PBEsol predicts that a neutral Ti vacancy in TaTiB4 (P6/mmm) (24-atom cell) has a mean outward shift of the defect site's first shell of neighbours of -0.028 Å and a largest shift of a host atom of 0.029 Å.